Relaxed structures from a DFT study of these cases:
- an O vacancy with added N near the interface of amorphous Hf0.5Zr0.5O2 on amorphous SiO2
- an O vacancy near the interface of amorphous Hf0.5Zr0.5O2 on amorphous SiO2

They can include metastable forms and reference structures, such as a clean host or a free molecule. Learned potentials proposed many of the starting structures, and made any amorphous part.

A periodic cell (Hf20NO149Si35Zr20, charge +1), relaxed in r2SCAN:
225
Lattice="11 0 0 0 11 0 0 0 24.4819" pbc="T T T"
O 7.049 3.708 0.077
Hf 8.014 7.362 0.112
Si 7.999 2.386 0.188
Zr 3.276 10.75 0.276
O 0.738 8.675 0.467
O 1.186 3.297 0.569
O 7.038 1.269 0.95
Hf 4.3 7.573 0.944
O 9.308 2.808 1.09
Zr 10.61 4.678 1.161
O 6.216 7.991 1.206
O 1.567 0.251 1.328
Hf 10.783 10.282 1.271
O 9.048 8.739 1.367
O 8.675 5.891 1.506
Zr 7.277 10.099 1.474
O 3.976 0.855 1.915
O 9.084 0.16 2.011
O 3.366 9.229 1.975
Zr 2.24 2.134 2.085
O 0.619 5.943 2.332
O 4.233 3.329 2.49
O 3.416 6.68 2.529
Hf 5.69 1.92 2.721
O 0.248 1.66 3.018
O 7.39 3.004 3.005
O 0.226 9.102 2.971
O 5.848 10.77 2.953
Hf 9.274 1.928 3.102
O 9.804 4.165 3.236
Hf 7.856 4.991 3.196
Hf 1.689 7.671 3.324
O 7.537 9.08 3.279
O 1.751 3.634 3.433
Zr 9.353 8.235 3.392
Zr 3.721 10.46 3.579
Zr 3.907 4.981 3.669
O 5.921 5.456 3.66
O 2.579 1.049 3.992
O 8.337 6.629 4.337
O 8.182 0.606 4.363
Zr 0.359 5.038 4.381
O 10.938 7.149 4.497
O 2.731 8.78 4.636
O 5.342 1.653 4.662
O 2.181 6.017 4.691
Zr 6.724 10.056 4.854
Hf 1.129 2.036 5.006
O 9.996 2.361 5.199
O 9.219 9.094 5.31
O 4.72 10.147 5.295
O 3.909 3.871 5.405
O 7.606 4.396 5.447
O 6.166 8.151 5.539
O 0.3 0.193 5.606
Zr 6.501 6.176 5.723
O 4.434 6.324 5.665
O 1.27 3.889 5.863
Zr 9.238 0.367 6.061
O 10.155 5.327 6.091
Zr 9.825 7.351 6.303
Hf 4.181 8.368 6.275
Hf 4.425 2.125 6.362
Zr 9.036 3.637 6.596
Hf 2.775 5.176 6.632
O 2.409 1.578 6.682
O 7.327 10.613 6.744
O 8.03 6.781 7.098
O 8.399 1.817 7.185
O 0.502 8.139 7.159
Zr 0.942 10.188 7.176
O 2.823 9.602 7.489
O 4.866 0.511 7.618
O 5.94 2.818 7.596
O 3.309 6.919 7.727
O 9.906 10.371 7.773
O 3.435 3.693 7.995
O 1.23 5.593 7.984
O 0.059 3.034 8.086
O 5.853 5.715 8.087
O 5.118 8.727 8.07
Zr 6.799 0.897 8.223
O 8.806 4.253 8.531
Zr 1.873 2.248 8.64
O 1.01 0.413 8.765
Hf 1.641 7.482 8.81
Hf 7.825 6.083 9.004
Hf 5.207 4.031 9.129
Hf 4.035 10.311 9.092
Zr 10.862 4.67 9.229
O 9.811 6.572 9.225
Hf 4.835 7.274 9.458
O 3.417 1.314 9.617
O 8.382 1.161 9.686
O 0.436 8.972 9.719
O 3.166 8.416 9.817
O 6.058 10.525 9.758
Zr 10.153 10.791 9.769
O 6.877 7.592 9.853
O 5.876 2.387 10.244
O 6.915 4.66 10.203
O 4.019 5.441 10.239
O 1.351 3.592 10.376
O 1.1 6.289 10.481
Hf 8.014 2.958 10.595
O 9.056 9.259 10.665
O 9.8 3.853 10.952
Zr 10.422 7.651 10.967
O 10.85 1.048 11.099
Zr 7.06 9.334 11.1
O 5.088 8.287 11.368
O 3.858 10.571 11.364
Hf 4.409 1.605 11.477
Hf 2.537 5.121 11.712
O 8.895 6.641 11.902
Hf 0.166 2.748 11.951
N 3.373 3.236 12.132
Si 4.159 9.271 12.282
O 7.533 10.815 12.297
O 2.381 2.075 12.35
O 8.04 2.387 12.455
O 0.403 7.681 12.657
O 5.638 1.482 12.991
Si 7.207 1.155 13.133
O 0.958 4.443 13.109
O 7.216 8.172 13.066
O 2.877 8.703 13.072
O 3.469 6.039 13.186
Si 8.352 7.015 13.357
O 5.217 9.725 13.462
O 0.326 1.944 13.802
Si 1.854 1.526 13.919
O 2.051 10.953 13.903
O 7.673 5.823 14.199
Si 0.042 7.606 14.219
O 9.431 7.763 14.316
Si 6.175 8.694 14.257
O 9.646 4.206 14.401
Si 2.248 9.435 14.383
Si 0.226 4.637 14.598
Si 4.317 6.106 14.553
O 5.369 7.362 14.626
O 7.633 0.953 14.677
O 5.055 4.668 14.741
O 0.443 6.208 14.9
O 0.858 8.812 14.908
O 2.807 2.219 14.979
Si 8.371 4.791 15.246
O 7.095 9.435 15.358
O 3.298 9.357 15.593
Si 7.779 10.863 15.841
O 7.214 3.82 15.854
O 0.698 3.887 15.942
O 3.462 6.324 15.929
Si 5.599 3.928 16.083
O 9.329 10.857 16.338
O 4.963 2.454 16.355
Si 3.412 2.024 16.478
O 9.056 5.551 16.492
O 3.09 0.539 16.991
O 0.368 1.437 16.961
Si 3.391 9.965 17.083
O 6.989 0.295 17.176
Si 0.923 2.958 17.245
O 5.065 4.811 17.356
Si 4.194 6.193 17.378
O 2.531 2.961 17.463
Si 10.074 0.639 17.558
O 4.883 9.876 17.585
O 5.301 7.341 17.65
Si 8.93 5.735 18.086
O 2.471 9.097 18.079
Si 6.221 10.385 18.248
O 9.198 1.791 18.323
O 7.621 6.543 18.43
O 3.079 6.469 18.521
O 0.198 3.46 18.607
O 10.214 6.554 18.6
O 7.018 9.041 18.68
O 10.418 10.562 18.719
O 8.743 4.317 18.823
Si 6.445 7.529 18.775
Si 9.709 3.087 19.163
Si 2.611 7.9 19.171
O 5.945 0.258 19.564
O 1.19 7.689 19.84
Si 10.665 7.248 19.98
Si 9.878 10.2 20.208
O 5.915 7.144 20.259
O 3.643 8.386 20.338
O 9.825 8.592 20.34
O 8.402 10.781 20.509
Si 6.981 0.497 20.769
O 9.652 2.847 20.778
O 7.169 2.083 20.917
O 10.473 6.171 21.187
Si 4.703 7.556 21.246
O 10.896 10.89 21.27
Si 8.337 2.836 21.734
O 3.913 6.276 21.843
O 7.799 4.311 22.102
O 6.295 10.937 22.112
O 5.353 8.485 22.424
Si 0.423 0.33 22.72
O 0.996 1.865 22.711
Si 10.661 6.595 22.742
O 1.05 7.498 22.669
O 5.192 4.213 22.794
O 2.587 4.106 22.902
Si 3.869 5.132 23.004
O 1.723 10.276 23.048
Si 6.097 9.732 23.136
O 8.53 2.045 23.16
Si 6.686 4.622 23.248
O 9.421 7.463 23.247
Si 1.95 2.809 23.641
O 6.775 6.162 23.637
Si 1.592 8.666 23.608
O 10.778 5.365 23.806
O 10.422 0.033 23.923
O 7.483 9.346 23.893
O 3.166 8.604 24.011
O 3.062 1.807 24.285
O 3.924 5.9 24.425
O 5.25 10.284 24.428

A periodic cell (Hf20NO149Si35Zr20, charge +1), relaxed in r2SCAN:
225
Lattice="11 0 0 0 11 0 0 0 24.4819" pbc="T T T"
O 3.843 5.812 0.009
O 7.057 3.642 0.119
Hf 7.98 7.35 0.111
Si 8.037 2.321 0.162
Zr 3.238 10.673 0.252
O 0.724 8.563 0.518
O 1.127 3.269 0.589
O 7.067 1.179 0.862
Hf 4.295 7.534 0.93
O 9.342 2.757 1.058
Zr 10.561 4.675 1.151
O 8.667 5.747 1.293
O 6.209 8.014 1.256
Hf 10.746 10.16 1.314
O 1.506 0.16 1.39
O 9.014 8.637 1.476
Zr 7.338 10.082 1.541
O 3.95 0.803 1.871
O 3.485 9.24 1.885
O 9.116 0.153 2.069
Zr 2.2 2.071 2.063
O 4.137 3.261 2.356
O 0.487 5.943 2.445
O 3.295 6.689 2.486
Hf 5.664 1.882 2.567
O 7.386 2.889 2.862
Hf 7.707 4.884 2.906
O 5.92 10.827 2.929
O 0.266 1.71 3.088
O 0.18 9.019 3.083
Hf 9.308 1.954 3.162
O 9.714 4.168 3.203
O 5.773 5.449 3.332
Hf 1.619 7.567 3.387
O 7.654 9.231 3.446
O 1.77 3.659 3.451
Zr 3.747 4.9 3.498
Zr 3.732 10.443 3.531
Zr 9.348 8.197 3.621
O 2.603 1.055 3.968
O 8.175 6.553 4.008
O 8.361 0.654 4.51
Zr 0.208 4.973 4.495
O 2.792 8.769 4.52
O 5.451 1.766 4.561
O 2.12 5.99 4.679
O 10.86 7.034 4.755
Hf 1.195 2.113 5.007
Zr 6.817 10.218 4.979
O 7.354 4.349 5.082
O 4.809 10.222 5.192
O 9.977 2.596 5.282
O 3.942 4.023 5.322
Zr 6.484 6.29 5.33
O 4.49 6.423 5.636
O 6.279 8.264 5.556
O 9.165 8.802 5.639
O 0.334 0.343 5.684
O 1.287 3.942 5.935
Hf 4.617 2.344 6.234
Hf 4.239 8.467 6.194
Zr 9.329 0.708 6.278
O 10.043 5.211 6.35
O 2.619 1.781 6.565
Zr 8.476 3.958 6.621
Hf 2.813 5.332 6.596
Zr 9.884 7.285 6.716
O 7.506 10.801 6.855
O 2.999 9.916 7.036
O 7.706 6.141 7.062
Zr 1.078 10.234 7.161
O 0.571 8.266 7.325
O 8.438 2.09 7.38
O 5.005 0.749 7.469
O 6.055 3.094 7.589
O 3.22 7.142 7.609
O 1.198 5.694 7.916
O 3.508 3.907 7.971
O 5.096 8.928 7.969
O 10.176 10.727 7.966
Zr 6.815 1.085 8.366
Zr 2.159 2.345 8.502
O 0.298 2.93 8.543
O 5.515 5.817 8.715
O 1.755 0.322 8.754
O 8.718 4.29 8.75
Hf 3.906 10.599 8.83
O 9.606 6.83 8.887
Zr 10.717 4.755 9.021
Hf 1.696 7.445 9.01
Hf 7.58 6.095 9.222
Hf 5.135 3.9 9.348
Hf 4.733 7.599 9.417
O 3.05 8.917 9.546
O 3.759 1.678 9.611
O 6.012 10.624 9.64
O 8.528 1.116 9.829
O 6.806 7.828 9.774
O 0.388 8.874 9.961
Zr 10.161 10.787 9.972
O 6.161 2.288 10.176
O 3.138 6.518 10.259
O 6.84 4.609 10.435
O 0.62 6.087 10.357
Hf 8.164 3.002 10.648
O 2.117 3.617 10.615
O 9.004 9.299 10.808
O 10.13 3.74 10.891
Zr 10.316 7.59 11.021
Zr 6.957 9.529 11.012
N 3.583 3.876 11.111
O 0.102 0.961 11.198
O 8.553 6.438 11.386
O 4.972 8.503 11.356
O 3.969 10.836 11.483
Hf 4.244 1.826 11.655
Hf 2.342 5.582 11.825
Hf 0.572 2.729 11.88
O 7.28 10.963 12.31
Si 4.145 9.494 12.355
O 8.083 2.471 12.509
O 0.878 7.154 12.472
O 2.434 1.823 12.641
Si 8.23 6.85 12.924
O 7.164 8.096 12.904
O 2.765 9.041 13.047
O 5.598 1.848 13.059
O 1.015 4.441 13.084
Si 7.135 1.324 13.168
O 3.484 6.211 13.314
O 9.649 7.599 13.326
O 5.206 9.699 13.6
O 0.368 2.329 13.945
Si 0.169 7.234 13.933
O 7.793 5.732 13.965
Si 1.74 1.452 14.091
Si 6.273 8.653 14.215
O 1.322 10.915 14.173
Si 1.988 9.475 14.409
O 9.564 3.969 14.605
Si 0.185 4.259 14.58
O 7.584 0.994 14.688
Si 4.355 6.171 14.66
O 5.528 7.323 14.723
O 0.772 8.475 14.741
O 4.958 4.663 14.791
O 0.158 5.929 14.815
O 2.8 1.872 15.192
Si 8.336 4.814 15.219
O 7.345 9.382 15.186
O 3.025 9.524 15.623
O 7.156 3.883 15.828
Si 7.896 10.836 15.754
O 0.781 3.856 16.04
O 3.53 6.428 16.045
Si 5.558 3.904 16.106
O 9.46 10.886 16.212
O 5.001 2.404 16.377
O 8.806 5.817 16.404
Si 3.485 1.915 16.659
O 0.489 1.381 16.995
O 7.142 0.131 17.14
Si 3.463 9.916 17.119
O 5.04 9.699 17.247
Si 1.011 2.909 17.326
O 3.297 0.495 17.377
O 5.021 4.732 17.406
Si 10.155 0.593 17.511
Si 4.219 6.144 17.495
O 2.614 2.932 17.566
O 5.379 7.21 17.82
Si 8.936 5.758 18.016
Si 6.258 10.245 18.133
O 2.656 9.011 18.164
O 9.251 1.725 18.259
O 8.828 4.239 18.517
O 10.271 6.512 18.519
O 3.107 6.388 18.645
O 0.264 3.359 18.692
O 7.715 6.462 18.737
O 7.019 8.951 18.738
O 10.457 10.496 18.669
Si 6.498 7.437 18.949
Si 9.715 3.041 19.09
Si 2.652 7.832 19.273
O 5.905 0.179 19.401
O 1.178 7.685 19.834
Si 10.655 7.211 19.928
Si 9.863 10.155 20.148
O 9.79 8.545 20.267
O 5.937 7.104 20.424
O 8.392 10.78 20.358
O 3.637 8.308 20.482
Si 6.93 0.403 20.635
O 9.51 2.875 20.695
O 7.064 1.984 20.897
O 10.438 6.14 21.139
O 10.821 10.824 21.283
Si 4.694 7.468 21.385
Si 8.224 2.788 21.684
O 3.892 6.17 21.913
O 6.282 10.714 21.931
O 7.663 4.248 22.091
O 0.975 7.483 22.643
O 5.34 8.347 22.599
Si 0.334 0.247 22.748
O 0.879 1.795 22.749
Si 10.608 6.551 22.705
O 2.517 4.026 22.912
O 5.127 4.106 22.915
O 8.513 2.019 23.106
Si 3.804 5.034 23.078
Si 6.088 9.691 23.131
O 1.649 10.21 23.081
O 9.351 7.406 23.207
Si 6.626 4.561 23.306
Si 1.541 8.593 23.63
Si 1.851 2.747 23.657
O 6.703 6.098 23.717
O 10.782 5.339 23.777
O 7.465 9.358 23.934
O 3.12 8.523 23.996
O 10.35 10.908 23.961
O 2.951 1.743 24.307
O 5.174 10.358 24.293

A periodic cell (Hf20NO149Si35Zr20, charge +1), relaxed in r2SCAN:
225
Lattice="11 0 0 0 11 0 0 0 24.4819" pbc="T T T"
O 7.005 3.701 0.081
Hf 7.97 7.361 0.12
Si 7.956 2.382 0.181
Zr 3.22 10.764 0.269
O 0.662 8.677 0.456
O 1.115 3.293 0.571
Hf 4.254 7.596 0.933
O 6.995 1.275 0.962
O 9.266 2.807 1.079
Zr 10.56 4.699 1.176
O 6.174 8.007 1.213
O 1.508 0.261 1.317
Hf 10.727 10.285 1.261
O 9 8.734 1.393
O 8.629 5.891 1.516
Zr 7.243 10.102 1.494
O 3.934 0.874 1.903
O 9.043 0.17 2.021
O 3.322 9.25 1.979
Zr 2.19 2.145 2.076
O 0.58 5.971 2.347
O 4.204 3.354 2.48
O 3.389 6.71 2.529
Hf 5.659 1.942 2.698
O 0.206 1.673 3.024
O 7.354 3.029 3.013
O 0.197 9.12 2.973
O 5.812 10.791 2.958
Hf 9.237 1.948 3.112
O 9.775 4.185 3.242
Hf 7.82 5.017 3.227
Hf 1.664 7.695 3.335
O 7.512 9.117 3.317
O 1.698 3.641 3.42
Zr 9.329 8.27 3.444
Zr 3.7 10.483 3.576
Zr 3.913 5.01 3.655
O 5.897 5.501 3.668
O 2.547 1.065 3.983
O 8.178 0.635 4.391
Zr 0.343 5.066 4.391
O 8.312 6.659 4.376
O 10.932 7.182 4.537
O 2.722 8.8 4.648
O 5.335 1.666 4.652
O 2.184 6.035 4.688
Zr 6.702 10.113 4.884
Hf 1.092 2.068 4.983
O 9.96 2.412 5.218
O 4.689 10.186 5.316
O 3.896 3.887 5.381
O 9.194 9.105 5.365
O 7.565 4.434 5.464
O 0.256 0.237 5.586
O 6.159 8.199 5.574
O 4.447 6.356 5.713
Zr 6.528 6.232 5.805
O 1.278 3.902 5.858
Zr 9.208 0.413 6.119
O 10.13 5.351 6.082
Hf 4.429 2.155 6.345
Hf 4.171 8.406 6.277
Zr 9.825 7.384 6.369
Zr 9.006 3.693 6.612
Hf 2.791 5.204 6.623
O 2.381 1.538 6.675
O 7.31 10.687 6.757
O 8.042 6.794 7.198
O 0.489 8.287 7.166
Zr 0.979 10.34 7.18
O 8.42 1.873 7.274
O 5.928 2.867 7.557
O 2.797 9.577 7.559
O 4.832 0.572 7.654
O 3.361 6.903 7.799
O 9.962 10.436 7.82
O 1.188 5.703 7.858
O 3.441 3.729 7.98
O 0.089 3.078 8.064
O 5.115 8.773 8.069
O 5.866 5.768 8.233
Zr 6.785 0.993 8.286
O 8.88 4.362 8.539
Zr 1.908 2.312 8.591
Hf 1.662 7.596 8.725
O 1.031 0.472 8.851
Hf 5.241 3.973 9.216
Zr 10.908 4.719 9.176
Hf 7.874 6.118 9.194
O 9.9 6.692 9.21
Hf 4.081 10.389 9.157
Hf 4.866 7.349 9.415
O 6.122 10.503 9.636
O 8.468 1.091 9.749
O 3.399 1.391 9.659
O 6.854 7.688 9.837
O 3.177 8.459 9.843
Zr 10.194 10.802 9.848
O 0.463 8.966 9.872
O 6.015 2.235 10.106
O 6.966 4.592 10.248
O 1.397 3.603 10.337
O 1.151 6.299 10.305
O 3.988 5.426 10.412
Hf 8.048 2.89 10.669
O 9.121 9.263 10.801
O 9.88 3.776 10.952
Zr 10.487 7.624 11.006
Zr 7.088 9.429 11.037
N 4.049 4.078 11.083
O 10.835 0.963 11.311
O 5.107 8.464 11.375
O 4.088 10.812 11.396
Hf 4.189 1.984 11.494
O 8.702 6.488 11.469
Hf 0.338 2.732 11.872
Hf 2.311 5.473 11.862
Si 4.245 9.486 12.322
O 7.264 10.91 12.298
O 2.368 1.91 12.511
O 7.906 2.431 12.528
O 0.908 7.03 12.521
O 5.443 1.722 12.997
Si 8.347 6.888 12.992
O 7.266 8.126 12.954
O 2.831 9.054 12.97
O 1.064 4.404 13.066
Si 6.979 1.246 13.166
O 3.467 6.203 13.282
O 9.731 7.623 13.481
O 5.246 9.702 13.61
Si 1.788 1.498 14.004
O 0.396 2.367 14.013
O 7.831 5.769 14.003
Si 0.243 7.191 14.003
O 1.418 10.943 14.094
Si 6.302 8.649 14.225
Si 2.074 9.493 14.342
O 9.586 3.982 14.558
Si 0.223 4.185 14.619
Si 4.365 6.164 14.618
O 7.43 0.958 14.695
O 5.537 7.308 14.668
O 0.895 8.464 14.72
O 4.974 4.66 14.755
O 0.277 5.865 14.857
O 2.845 1.933 15.105
Si 8.373 4.817 15.223
O 7.321 9.365 15.257
O 3.121 9.532 15.549
O 7.178 3.899 15.825
Si 7.83 10.848 15.783
O 3.546 6.432 16.003
O 0.725 3.813 16.121
Si 5.574 3.91 16.076
O 9.404 10.952 16.198
O 5.028 2.406 16.336
O 8.881 5.774 16.427
Si 3.506 1.923 16.587
O 0.493 1.323 17.049
Si 3.468 9.912 17.072
O 7.103 0.144 17.187
O 3.31 0.494 17.28
O 5.023 9.663 17.316
Si 1.024 2.849 17.377
O 5.008 4.724 17.372
Si 10.117 0.586 17.524
O 2.635 2.901 17.537
Si 4.226 6.146 17.458
O 5.406 7.184 17.795
Si 8.976 5.747 18.042
O 2.589 9.02 18.077
Si 6.248 10.222 18.176
O 9.252 1.728 18.302
O 10.285 6.543 18.546
O 8.903 4.241 18.579
O 3.101 6.413 18.591
O 7.723 6.428 18.732
O 7.049 8.928 18.727
O 10.349 10.446 18.655
O 0.318 3.285 18.771
Si 6.515 7.417 18.934
Si 9.754 3.019 19.15
Si 2.642 7.861 19.209
O 5.88 0.12 19.465
O 1.199 7.703 19.844
Si 10.676 7.227 19.958
Si 9.825 10.154 20.169
O 9.809 8.549 20.333
O 5.939 7.112 20.413
O 3.664 8.364 20.377
O 8.344 10.731 20.454
Si 6.896 0.404 20.689
O 9.524 2.845 20.752
O 7.064 1.992 20.87
O 10.463 6.151 21.166
O 10.82 10.893 21.231
Si 4.676 7.522 21.328
Si 8.204 2.785 21.697
O 3.838 6.251 21.867
O 6.212 10.828 22.029
O 7.652 4.257 22.057
O 5.283 8.419 22.549
Si 0.344 0.323 22.692
O 0.914 1.861 22.7
Si 10.608 6.589 22.728
O 0.991 7.503 22.663
O 2.496 4.109 22.911
O 5.102 4.196 22.852
Si 3.783 5.121 23.039
O 1.649 10.278 23.024
O 8.43 2.023 23.137
O 9.353 7.446 23.222
Si 6.047 9.714 23.155
Si 6.61 4.606 23.257
Si 1.863 2.804 23.636
Si 1.522 8.676 23.602
O 6.737 6.142 23.651
O 10.725 5.374 23.812
O 10.351 0.022 23.904
O 7.443 9.36 23.908
O 3.092 8.628 24.021
O 2.99 1.813 24.273
O 3.841 5.91 24.446
O 5.199 10.314 24.421

A periodic cell (Hf20NO149Si35Zr20, charge +2, net moment 1 μB), relaxed in r2SCAN:
225
Lattice="11 0 0 0 11 0 0 0 24.4819" pbc="T T T"
O 7.05 3.688 0.106
Hf 8.015 7.352 0.109
Si 8.006 2.368 0.206
Zr 3.271 10.735 0.282
O 0.752 8.649 0.474
O 1.198 3.294 0.576
Hf 4.304 7.559 0.94
O 7.045 1.243 0.961
O 9.315 2.788 1.11
Zr 10.614 4.667 1.154
O 6.22 7.987 1.226
O 1.552 0.243 1.346
Hf 10.781 10.254 1.264
O 9.04 8.714 1.387
O 8.681 5.847 1.469
Zr 7.268 10.073 1.483
O 3.963 0.834 1.93
O 9.095 0.136 2.032
O 3.349 9.209 1.978
Zr 2.235 2.125 2.095
O 0.606 5.941 2.342
O 4.231 3.304 2.48
O 3.405 6.652 2.513
Hf 5.689 1.898 2.719
O 7.388 2.982 3.01
O 0.227 9.091 2.98
O 5.832 10.75 2.959
O 0.251 1.663 3.063
Hf 9.269 1.908 3.112
Hf 7.854 4.971 3.148
O 9.796 4.155 3.245
Hf 1.686 7.653 3.307
O 7.532 9.085 3.305
O 1.765 3.646 3.428
Zr 9.349 8.247 3.418
Zr 3.883 4.951 3.648
O 5.915 5.427 3.642
Zr 3.708 10.443 3.582
O 2.587 1.048 4.032
O 8.31 6.614 4.296
O 8.169 0.597 4.383
Zr 0.348 5.026 4.379
O 10.925 7.141 4.515
O 2.761 8.734 4.629
O 5.346 1.632 4.664
O 2.169 6.007 4.689
Zr 6.706 10.065 4.869
Hf 1.113 2.011 5.031
O 9.972 2.353 5.227
O 4.698 10.148 5.313
O 3.885 3.849 5.392
O 9.201 9.086 5.353
O 7.594 4.381 5.457
O 4.431 6.311 5.647
O 6.149 8.155 5.556
O 0.273 0.187 5.671
Zr 6.499 6.168 5.657
O 1.258 3.872 5.87
Zr 9.208 0.37 6.094
O 10.146 5.314 6.102
Hf 4.384 2.093 6.337
Zr 9.842 7.348 6.315
Hf 4.17 8.35 6.254
Zr 9.025 3.64 6.588
Hf 2.764 5.177 6.609
O 2.368 1.532 6.734
O 7.313 10.605 6.774
O 8.024 6.747 7.073
O 8.338 1.84 7.181
O 0.455 8.228 7.172
Zr 0.897 10.288 7.313
O 2.752 9.54 7.536
O 4.848 0.48 7.61
O 5.891 2.805 7.562
O 3.327 6.914 7.723
O 9.896 10.514 7.881
O 3.43 3.709 7.967
O 1.204 5.661 7.951
O 0.051 3.043 8.119
O 5.832 5.72 8.098
O 5.101 8.752 8.102
Zr 6.763 0.92 8.223
O 8.758 4.195 8.604
Zr 1.887 2.312 8.699
Hf 1.645 7.538 8.756
O 1.028 0.475 8.964
Hf 7.82 6.114 8.979
Hf 5.184 4.036 9.092
Hf 3.994 10.274 9.06
O 9.803 6.576 9.217
Zr 10.912 4.682 9.254
Hf 4.829 7.25 9.45
O 3.5 1.357 9.61
O 8.391 1.216 9.668
O 0.448 9.024 9.707
O 6.902 7.646 9.812
O 3.169 8.374 9.847
O 5.985 10.622 9.88
Zr 10.146 10.937 9.888
O 5.985 2.404 10.161
O 1.54 3.722 10.217
O 6.878 4.729 10.22
O 3.985 5.397 10.243
Hf 8.066 3.089 10.402
O 1.098 6.34 10.49
O 9.052 9.316 10.661
Zr 10.421 7.717 10.928
O 9.834 3.938 10.973
Zr 7.056 9.332 11.107
O 10.659 1.243 11.299
O 3.801 10.493 11.326
Hf 4.586 1.424 11.357
O 5.111 8.22 11.362
Hf 2.41 5.089 11.598
O 8.947 6.679 11.936
N 3.369 3.093 12.011
Si 4.15 9.201 12.24
O 7.595 10.866 12.255
O 2.746 1.925 12.424
O 8.257 2.405 12.444
Hf 10.336 2.712 12.534
O 0.381 7.849 12.632
O 5.771 1.636 12.919
Si 7.3 1.191 13.099
O 0.848 4.268 13.084
O 3.379 5.894 13.145
O 7.251 8.194 13.069
O 2.939 8.61 13.115
Si 8.405 7.062 13.384
O 5.249 9.744 13.36
Si 1.96 1.473 13.917
O 0.415 1.786 13.92
O 2.221 10.91 13.902
O 7.762 5.838 14.22
Si 0.067 7.676 14.193
Si 6.15 8.694 14.215
O 9.663 4.093 14.374
O 9.46 7.828 14.358
Si 2.348 9.393 14.419
Si 4.281 6.064 14.473
O 5.325 7.343 14.482
O 7.706 0.967 14.643
Si 0.265 4.638 14.595
O 5.065 4.651 14.693
O 0.442 6.215 14.771
O 0.943 8.802 14.944
O 2.834 2.264 14.979
Si 8.391 4.758 15.252
O 7.035 9.458 15.33
O 3.404 9.324 15.63
O 7.211 3.809 15.825
Si 7.741 10.873 15.834
O 3.447 6.314 15.854
O 0.71 3.924 15.953
Si 5.59 3.938 16.061
O 4.955 2.474 16.375
O 9.27 10.862 16.384
Si 3.403 2.035 16.488
O 9.163 5.43 16.488
O 3.06 0.532 16.93
O 0.316 1.466 16.962
O 6.877 0.329 17.108
Si 3.375 9.967 17.118
Si 0.901 2.971 17.259
O 5.072 4.856 17.306
Si 4.187 6.231 17.306
O 2.508 2.95 17.48
O 5.279 7.402 17.544
Si 10.039 0.658 17.586
O 4.801 9.921 17.777
Si 8.92 5.726 18.067
O 2.403 9.095 18.059
O 7.584 6.555 18.223
O 9.162 1.811 18.349
Si 6.214 10.422 18.26
O 3.077 6.485 18.453
O 0.158 3.496 18.598
O 10.17 6.574 18.602
O 7.044 9.066 18.588
Si 6.443 7.559 18.663
O 10.413 10.584 18.733
O 8.701 4.345 18.863
Si 2.595 7.893 19.145
Si 9.68 3.113 19.185
O 6.018 0.295 19.58
O 1.191 7.638 19.829
Si 10.657 7.24 19.986
O 5.927 7.166 20.152
Si 9.9 10.204 20.229
O 3.638 8.364 20.305
O 9.846 8.597 20.351
O 8.432 10.782 20.558
Si 7.02 0.516 20.808
O 9.669 2.873 20.797
O 7.199 2.102 20.951
O 10.462 6.16 21.186
Si 4.732 7.546 21.186
O 10.936 10.889 21.272
Si 8.364 2.853 21.769
O 3.975 6.252 21.801
O 7.827 4.324 22.149
O 6.309 10.953 22.137
O 5.384 8.483 22.36
Si 0.438 0.325 22.73
O 1.004 1.86 22.726
Si 10.666 6.582 22.741
O 1.05 7.492 22.66
O 5.207 4.189 22.804
O 2.604 4.096 22.896
Si 3.89 5.124 22.982
Si 6.099 9.72 23.125
O 1.733 10.268 23.068
O 8.556 2.045 23.183
Si 6.69 4.61 23.278
O 9.425 7.446 23.252
Si 1.966 2.806 23.646
Si 1.602 8.647 23.609
O 6.755 6.151 23.669
O 10.797 5.353 23.804
O 10.424 0.012 23.921
O 7.479 9.328 23.897
O 3.178 8.587 24.004
O 3.066 1.795 24.301
O 3.928 5.904 24.396
O 5.238 10.251 24.42
